compound; space group; case; functional; remark; result
Sc3InN4; C2/m; -3% biaxial strain in the (001) plane, other dimensions held; GGA-PBE; -; "hole conductivity effective mass (directional harmonic mean) 0.639 m0; mean in-plane stress σ∥ (positive = tensile) -16.35 GPa"
monoclinic CuP2VSe6; C2, No. 5; -; DFT-LDA; doubtful: it includes the strain energy of another functional's geometry; E_f -0.20 eV atom⁻¹
tetragonal PbBiSbTe4; I-4m2, No. 119; -; TPSS; -; theoretical Eg 0.00 eV
rhombohedral ordered Mg0.5Zn0.5SiO3; R3, No. 146; -; r2SCAN meta-GGA; doubtful: it includes the strain energy of another functional's geometry; E_f -2.62 eV atom⁻¹